Simulation summary

r2SCAN shifted to the HSE06 gap+SOC predicts that Br6 Ca1 Sr1 Tl2 (space group R3) has an ordinary refractive index at 589 nm of 1.96 and an index of refraction along c at a wavelength of 589 nm of 1.91.
r2SCAN+rVV10 shifted to the HSE06 gap predicts that Ag3 Bi2 Cs1 K2 (space group R$\bar{3}$m) has an ordinary refractive index at 589 nm of 3.94 and an index of refraction along c at a wavelength of 589 nm of 4.91.
r2SCAN+rVV10 shifted to the HSE06 gap gives Ag2 Ga1 In1 Se2 Te2 (space group C2) a b-axis refractive index at 589 nm of 3.19, a RI at 589 nm (20° from the c axis) of 3.25 and a RI at 589 nm (vibration direction 64° from a) of 3.26.
r2SCAN+rVV10 shifted to the HSE06 gap predicts that C8H5NO5 (space group P21/c) has a RI at 589 nm (32° from the c axis) of 1.56, a b-axis refractive index at 589 nm of 2.12 and a RI at 589 nm (vibration direction 22° from a) of 2.31.
r2SCAN+U shifted to the HSE06 gap predicts that TlMn(SO4)2 (space group P-1) has an index of refraction at 589 nm along a principal axis tilted 48° from b of 1.74, a RI at 589 nm (39° from the c axis) of 1.94 and a RI at 589 nm (vibration direction 44° from a) of 1.96.
r2SCAN+rVV10 shifted to the HSE06 gap gives triclinic C20H12AgN3O3 (space group P-1) a RI at 589 nm (34° from the c axis) of 1.62, a RI at 589 nm (vibration direction 28° from a) of 1.97 and a refractive index at 589 nm nearly normal to the ac plane of 2.62.
r2SCAN+rVV10 shifted to the HSE06 gap predicts that C$_{6}$H$_{4}$F$_{2}$ (space group P2$_{1}$/c) has a refractive index (589 nm, nearly ⊥ bc plane) of 1.56, a b-axis refractive index at 589 nm of 1.80 and a RI at 589 nm (7° from the c axis) of 1.88.
r2SCAN+rVV10 shifted to the HSE06 gap predicts that C$_{2}$H$_{6}$KNO$_{4}$S$_{2}$ (space group P2$_{1}$/c) has a RI at 589 nm (vibration direction 20° from a) of 1.61, a b-axis refractive index at 589 nm of 1.61 and a RI at 589 nm (38° from the c axis) of 1.62.